compound  symmetry  system  theory  remark  result
Co2FeSi(110) surface  Fm-3m, No. 225  4.0 Å film  DFT (PBE)  -  density of states within about 0.2 eV of the Fermi level 0.814 states/eV per atom; spin polarisation near the Fermi level -34.67 %; largest spin moment on one atom 2.921 μB
PdAu  -  (110) thin film, about 10 Å thick ({100} on the underlying cubic axes), with Pt for the outermost Au  DFT-LDA  doubtful  work function 5.84 eV
zinc-blende beryllium monosulfide  -  -  DFT (PBE)  -  highest zone-centre vibration of the computed cell 650.1 cm⁻¹
AlGaP2  P-4m2, No. 115  -  PET-OMat-S (machine-learned potential)  -  energy of mixing from GaP and AlP in the F-43m structure 1.282 meV/atom